Computed values

amorphous As2Se3 with one added Mo atom, q = +1, mean over supercells by r2SCAN+rVV10 on r2SCAN geometries (remark: the same calculation in r2SCAN missed its lab check; a learned potential made the glass; a saddle is unconfirmed; the guest binds to a flaw of the glass in some cells; a lower path may be missing; an electronic state is unsure) → barrier for 10 Å migration out of its deepest site 2.88 eV
amorphous In-Ga oxide (In:Ga = 1:1), In atom (neighbours O at 2.03, 2.08, 2.22 and 2.22 Å; H at 1.82 Å; nearest metal Ga at 2.92 Å; 1.82 Å from the defect) at an O vacancy holding one H (charge +1; as H on metal; the missing O was bonded to 3 In and 1 Ga; nearest metals In at 2.0 Å, In at 2.1 Å, Ga at 2.4 Å, In at 2.6 Å and In at 3.8 Å) by r²SCAN (remark: not checked against measurements; a learned potential made the glass; without the cell's charged background, about 0.2 eV higher per unit of positive charge; with the core hole its sign may differ) → initial-state In 1s core-level shift (CLS) from the mean In binding energy in the defect-free film 0.51 eV, ΔEB(In 1s, initial state) with respect to the same site in the defect-free cell 0.27 eV
amorphous In-Zn-O with In:Zn = 1:5, O atom (bonded to 4 Zn; 3.23 Å from the defect) at an O vacancy holding one H (charge -1; as H on metal; the missing O was bonded to 1 In and 3 Zn; nearest metals Zn at 1.9 Å, Zn at 2.0 Å, Zn at 2.1 Å, In at 2.6 Å and Zn at 3.1 Å) by LAK on r2SCAN geometries (remark: such values missed their lab check; a learned potential made the glass; metals trap two of the electrons, and in HSE06 such forms are almost never as stable as charge +1) → electric quadrupole coupling constant C_Q of the O-17 nucleus 2.86 MHz
alpha-quartz silicon(IV) oxide, As_Si-Vac_Si complex, most stable configuration of each charge state by r²SCAN (remark: the supercell may bias an open shell's anisotropy; depends on the cell's size; not checked against measurements) → rate of change of formation energy with (001) in-plane biaxial tensile strain at charge 0 -69 meV/%, dE_f/dε for uniaxial stress ∥ [100] (ε > 0 in tension, q = 0, min. over orientations) -92 meV/%, highest slope of formation energy vs. tensile strain among defect orientations, uniaxial stress along [100], charge 0 38 meV/%
the reaction SiCl3OH* → SiCl3* + OH* on Si-terminated tetragonal WSi2(112) precovered with 12.9 O per nm², 1.24 nm² cell by harmonic transition-state theory on r2SCAN+rVV10//rev-vdW-DF2 (remark: the same calculation in rev-vdW-DF2 missed its lab check on clean surfaces' barriers; the surface itself rearranges; it may split as it lands; may include a further rebuilding of the surface; only an estimate, as no saddle converged) → lg(k_fwd/s⁻¹) at 200 °C -6.4, lg(k_fwd/s⁻¹) at 300 °C -2.9, lg(k_fwd/s⁻¹) at 400 °C -0.4
TaAs (I41md), free-standing 1.17 nm thick (001) film, 8 atomic layers, unlike faces with the top one Ta-terminated, with 8.4 F atoms/nm² adsorbed in an ordered layer on the top face, 300 K, current along the less conductive in-plane <100> axis by r²SCAN (remark: not checked against measurements) → ballistic conductance per width G/W at -0.2 eV relative to the Fermi level 4.23 G₀/nm, ballistic conductance per width G/W at -0.1 eV relative to the Fermi level 3.39 G₀/nm, ballistic conductance per width G/W at +0.1 eV relative to the Fermi level 2.09 G₀/nm, ballistic conductance per width G/W at +0.2 eV relative to the Fermi level 3.80 G₀/nm
the reaction SiH(CH3)3* → SiH(CH3)2* + CH3* on Mo(110) precovered with 2.3 acac per nm², 1.75 nm² cell, acac: acetylacetonate by optB88-vdW//rev-vdW-DF2 (remark: the same calculation in rev-vdW-DF2 missed its lab check on clean surfaces' barriers; the layer has a lower arrangement that the search missed; only an estimate, as no saddle converged; the clean surface's cell may differ in width; further bonds break past the saddle) → difference in gas-referenced transition-state energy between the covered and clean surfaces (covered − clean) 0.38 eV
rutile titanium(IV) oxide, Tc_Ti, charge state +3 by r²SCAN (remark: such values missed their lab check) → initial-state O 1s core-level binding energy shift relative to the pristine crystal, averaged over 4 atoms at 1.8 Å from the defect center (lower value of 2 inequivalent site types at that distance) 1.08 eV, initial-state O 1s core-level binding energy shift relative to the pristine crystal for an atom 1.8 Å from the defect center (higher value of 2 inequivalent site types at that distance) 1.22 eV, O 1s binding energy shift relative to defect-free bulk in the initial-state approximation (single atom 2.1 Å from the defect centre) 0.11 eV, initial-state O 1s BE shift vs. pristine bulk (one atom at 3.4 Å from the defect center, lower-valued of 2 distinct environments there) -0.10 eV, O 1s BE(defective) − BE(pristine), initial state only, 2-atom mean for the higher-valued of 2 kinds of site at 3.4 Å from the defect centre 0.00 eV, initial-state chemical shift of the O 1s binding energy with respect to the defect-free host, averaged over 3 atoms located 3.5 Å from the center of the defect -0.09 eV
hydroxylated HfO2(-111) of the monoclinic phase, with 2.3 terminal and 2.3 bridging OH groups and 2.3 H2O per nm², reaction O-H* + BCl3 → O-BCl2* + HCl (first ligand exchange), in-plane supercell area of 1.31 nm² by rev-vdW-DF2//r2SCAN+rVV10 (remark: r2SCAN+rVV10 missed its lab check on barriers; a lower path may exist; other bonds change too) → E_act (adsorbed reactants → TS) 1.14 eV, energy of the activated complex with the isolated reactants taken as zero -0.83 eV
gaseous Ti(NHtBu)(OMe)3, name: (tert-butylamido)trimethoxotitanium by binary-encounter-Bethe (BEB) theory on G0W0 levels//ωB97X-D3(BJ) (remark: not checked against measurements) → total EI cross section (10 eV) 0.223 Å², total EI cross section (12 eV) 1.31 Å², total EI cross section (15 eV) 4.30 Å², total EI cross section (20 eV) 11.5 Å², total EI cross section (30 eV) 22.0 Å², total EI cross section (50 eV) 30.9 Å²
cation-codoped polar orthorhombic HfO2 containing Sc (6.25% of cation sites) and P (6.25% of cation sites), fully relaxed, single Hf28Sc2P2O64 SQS by r²SCAN (remark: not checked against measurements) → lattice constant a 5.292 Å, b lattice parameter 5.013 Å, cell length c 5.056 Å
a-Al3O3N, reaction Al-O + HBr → Al-Br + H-O of one molecule with one Al-O bond, one typical 1.76 Å Al–O bond, bonded neighbours: 2 O and 2 N for the target Al, 3 Al for the outgoing O, whose back-bonds lie at 93° and 137° to the bond by rev-vdW-DF2 on r2SCAN+rVV10 geometries (remark: not checked against measurements; a learned potential made the glass; other bonds change too; the search is unsure in glasses with a metal) → insertion energy of the intact molecule from the gas phase to a site beside the bond in the empty glass 4.44 eV
amorphous InGaZnO4, Zn atom (with a share of the trapped electrons; neighbours O at 2.00, 2.11 and 2.12 Å; nearest metal Zn at 2.53 Å; 1.54 Å from the defect) at an O vacancy with one H 3.5 Å away (charge -1; as H on metal; the missing O was bonded to 3 In and 1 Zn; the metals nearest to the vacant site are Zn at 1.5 Å, Zn at 1.7 Å, Zn at 1.8 Å, Zn at 2.4 Å and Zn at 3.2 Å) by r2SCAN ΔSCF (remark: not checked against measurements; a learned potential made the glass; metals trap two of the electrons, and in HSE06 such forms are almost never as stable as charge +1; includes a lasting rearrangement of the glass; without the cell's charged background, about 0.2 eV higher per unit of positive charge) → Zn 2p core-level shift (CLS) from the mean Zn binding energy in the pristine film 0.27 eV
WS2, recoiling S atom, 2H polytype, bonded to 3 W, 150-atom cell at 0 K, at r2SCAN+rVV10's lattice, kicked about 3° off [0001], 47° from pointing at a bonded neighbour, on a line that passes 0.2 Å from the S atom 3.1 Å ahead, one trajectory after a recoil of 35.7 eV by r²SCAN (remark: not checked against measurements; may be off, as a trajectory didn't conserve energy well) → maximum potential energy along the trajectory relative to the perfect crystal 29.48 eV
RuHCl3 adsorbed on Al/Ru-terminated RuAl(110) by optB88-vdW//rev-vdW-DF2 (remark: the same calculation in rev-vdW-DF2 missed its lab check) → formation energy w.r.t. Ru(s) + HCl(g) + H2(g) -3.22 eV
adsorbed Ti(CH3)Cl splitting into adsorbed TiCl and CH3 on the C54-TiSi2(131) slab (Si/Ti-terminated, axes a < b < c) by r2SCAN+rVV10//rev-vdW-DF2 (remark: the same calculation in rev-vdW-DF2 missed its lab check; the surface itself rearranges) → energy barrier for the surface reaction from the adsorbed initial state 1.15 eV
Ge(110) with a single hydrogen atom chemisorbed on each first-layer germanium atom, etch step (*Ge)(*GeH)2Ge• + CH2F2(g) → (*Ge)(*GeH)2GeF + CH2F(g) (the dangling bond taking F from CH2F2), simulation cell of 1.36 nm² by r2SCAN+rVV10 (remark: this method missed its lab check on barriers; semilocal DFT tends to lower or remove radicals' barriers) → E_act (adsorbed reactants → TS) 1.18 eV, transition-state energy minus the sum of the isolated reactant energies 1.00 eV, ΔE‡_rev (adsorbed products → TS) 0.86 eV, overall reaction barrier, taken as the greatest climb from any state to a later one on the energy profile including desorption 1.18 eV
amorphous Ga-Zn-O with Ga:Zn = 1:1, O atom (bonded to 2 Ga and 1 Zn at 1.88 to 2.03 Å), melt-quench model no. 7, without defects by r2SCAN with semicore states (remark: such values missed their lab check; a learned potential made the glass) → electric quadrupole coupling constant C_Q of the O-17 nucleus 6.24 MHz
(0001)-oriented α-Al2O3 with a hydroxylated surface (15.3 bridging OH sites/nm²), band of the bend of CH bonded to two C and Ru (mixed with the C-C stretch of CH bonded to two C and Ru; the 3rd highest in wavenumber of 5 such; 3 modes per cell) at the reacting site after the step O-H* + Ru(EtCp)2 → O-Ru(EtCp)* + EtCpH, in-plane cell area of 1.4 nm² by r2SCAN+rVV10 (remark: such values missed their lab check in r2SCAN+rVV10; the product may have lower forms) → intensity-weighted mean harmonic frequency 1030 cm⁻¹
tetragonal rutile tin(IV) oxide, Cr_Sn, charge +2, spin 1, about C2v symmetry, nucleus: Sn with 6 O at 2.05 to 2.13 Å, 3.16 Å from the atom with the most spin, mean of 2 alike by DD-PBE0 on HSE06 geometries (remark: the isotropic part lacks core polarization) → a_iso(¹¹⁹Sn) -201 MHz, axial component b of the tin-119 hyperfine tensor (A∥ = A_iso + 2b) -6.14 MHz
NH2/NH-terminated β-Si3N4(10-10) (4.5 and 4.5 nm⁻², respectively), reaction N-H* + WF6 → N-WF5* + HF (first ligand exchange), in-plane supercell area of 1.32 nm² by transition-state theory on RPBE//r2SCAN+rVV10 (remark: r2SCAN+rVV10 missed its lab check on barriers; other bonds change too) → log10 of the barrier-crossing rate in s⁻¹ per vacant site from the gas phase at 200 °C and 1 Torr -8.4, log10 of the barrier-crossing rate in s⁻¹ per vacant site from the gas phase at 300 °C and 1 Torr -6.8, log10 of the barrier-crossing rate in s⁻¹ per vacant site from the gas phase at 400 °C and 1 Torr -5.7
elementary step cyclo[CH(O)CH2CH2CHCHCH2CH2CH]* → 1,5-COD* + O* over Rh(100), cod: 1,5-cyclooctadiene by optB88-vdW//rev-vdW-DF2 (remark: the same calculation in rev-vdW-DF2 missed its lab check) → energy barrier for the surface reaction from the adsorbed initial state 0.77 eV
SiF4 on the OH/H-terminated Si0.5Ge0.5(100) surface (OH on each dimer's Si, H on its Ge, on alternate sides of the row), coverage 0.82 × 10¹⁴ cm⁻², molecular state by r2SCAN+rVV10 (remark: one random arrangement of the alloy) → shortest H-bond distance r(H···F), surface O-H donor 2.11 Å, largest change in Si-F bond length on adsorption 0.021 Å
CoCl2* dissociation to CoCl* + Cl* on the Co/Si termination of CoSi(100), Cl-precovered at 8.5 nm⁻², in-plane cell area 1.17 nm² by harmonic transition-state theory on rev-vdW-DF2 (remark: this method missed its lab check on clean surfaces' barriers; the surface itself rearranges; the layer rearranges into a higher form than its reference, and a lower one may exist; an adsorbed state may be short-lived; the barrier may be too high, as the path starts above the reactants' lowest state; only an estimate, as no saddle converged) → lg(k_fwd/s⁻¹) at 200 °C 1.9, lg(k_fwd/s⁻¹) at 300 °C 3.7, lg(k_fwd/s⁻¹) at 400 °C 5.0